[OFR2] In7Te (space group Fm-3m) (remark: doubtful: the k-mesh, or the interpolation on it, may be too coarse): DOS within ~0.2 eV of EF = 0.374 states/eV per atom
[M11-L] A15 Mo3Si (space group Pm-3n), -3% uniaxial strain along [001] (remark: doubtful): DOS within ~0.2 eV of EF = 0.438 states/eV per atom
[hybrid DFT (HSE06)] Ti2VMo2 (space group R-3m), at 2 GPa: DOS within ~0.2 eV of EF = 0.928 states/eV per atom
[AM05] Ag6InSn2 (space group C2/m): DOS within ~0.2 eV of EF = 0.341 states/eV per atom
[r2SCAN-L] alpha-Ti (space group P63/mmc), +1% biaxial strain in the (11-20) plane: DOS within ~0.2 eV of EF = 1.083 states/eV per atom, mean Fermi speed = 2.651 10⁵ m/s, ΔE vs. the undeformed cell = 1.423 meV per atom, avg. in-plane stress (+ = tension) = 1.905 GPa
[rSCAN] Ir2Ni2Ge3Si (space group Pm), -1.5% biaxial strain in the (010) plane: DOS within ~0.2 eV of EF = 0.243 states/eV per atom
[DFT (r2SCAN)] C3Ge3Si2 (space group R3m): DOS within ~0.2 eV of EF = 0.178 states/eV per atom
[DFT (LDA)] W4AlGeC2 (space group P-6m2): DOS within ~0.2 eV of EF = 0.559 states/eV per atom
[DFT (r2SCAN)] Pd2NiGe4 (space group R-3m): DOS within ~0.2 eV of EF = 0.374 states/eV per atom
[DFT (PBEsol)] Zr2TaNbGe2 (space group Immm), +1.2% biaxial strain in the (001) plane (remark: doubtful: the average over energy may be far from the value at the Fermi level itself, and can even change the other way): DOS within ~0.2 eV of EF = 0.490 states/eV per atom
[DFT (r2SCAN)] Ag3In4Sn (space group P4mm) (remark: doubtful): DOS within ~0.2 eV of EF = 0.328 states/eV per atom
[v2-sregTM] MgLuPd4In2 (space group R-3m), +1.5% uniaxial strain along [0001], other dimensions held: DOS within ~0.2 eV of EF = 0.377 states/eV per atom
[DFT (r2SCAN)] FeCoGa (space group P3m1), on the lattice of FeCoAl: DOS within ~0.2 eV of EF = 0.654 states/eV per atom, spin polarization P close to the Fermi level = -43.34 %, maximum local spin moment = 2.741 Bohr magnetons
[vdW-DF3-opt1] Ta2Au3 (space group I4/mmm), +1% uniaxial strain along [100]: DOS within ~0.2 eV of EF = 0.612 states/eV per atom
[DFT (PBEsol)] Gd2Co2B3C (space group P1), at 6 GPa: DOS within ~0.2 eV of EF = 0.604 states/eV per atom, spin polarization P close to the Fermi level = -4.74 %, maximum local spin moment = 6.926 Bohr magnetons
[DFT (PBEsol)] SrAg4Zn (space group P-6m2), +3% biaxial strain in the (0001) plane: DOS within ~0.2 eV of EF = 0.428 states/eV per atom, ΔE vs. the undeformed cell = 11.53 meV per atom, avg. in-plane stress (+ = tension) = 2.692 GPa
[hybrid DFT (HSE06)] Rh2Pd2SbAs (space group P4mm), +1% uniaxial strain along [110]: DOS within ~0.2 eV of EF = 0.124 states/eV per atom
[DFT (r2SCAN)] RuO2 (space group P42/mnm), -0.5% biaxial strain in the (110) plane: DOS within ~0.2 eV of EF = 0.510 states/eV per atom, ΔE vs. the undeformed cell = 1.277 meV per atom, avg. in-plane stress (+ = tension) = -3.586 GPa
[DFT (PBEsol)] Nb4Mn (space group I4/m), on the lattice of V4Mn: DOS within ~0.2 eV of EF = 0.610 states/eV per atom
[DFT (LDA)] BaSrZn2Sn2 (space group P-3m1), -2.4% biaxial strain in the (0001) plane: DOS within ~0.2 eV of EF = 0.316 states/eV per atom
[DFT (PBEsol)] Ba2NiZn3Si2 (space group P3m1): DOS within ~0.2 eV of EF = 0.493 states/eV per atom, polycrystalline shear modulus in the Voigt-Reuss-Hill approximation = 24.71 GPa, Young's modulus (Voigt–Reuss–Hill average) = 64.43 GPa, single-crystal elastic constant C11 = 111.0 GPa, single-crystal elastic constant C12 = 54.47 GPa, single-crystal elastic constant C13 = 29.98 GPa
[DFT (PBEsol)] TlKIn2O2 (space group Cm), on the lattice of CsKIn2O2: DOS within ~0.2 eV of EF = 0.063 states/eV per atom
[DFT (PBEsol)] In4GaP4Bi (space group R3m), -1% biaxial strain in the (0001) plane: DOS within ~0.2 eV of EF = 0.165 states/eV per atom, ΔE vs. the undeformed cell = 1.589 meV per atom, avg. in-plane stress (+ = tension) = -1.023 GPa
[SOGGA] Si5Ge3C2 (space group Cm), at 12 GPa: DOS within ~0.2 eV of EF = 0.093 states/eV per atom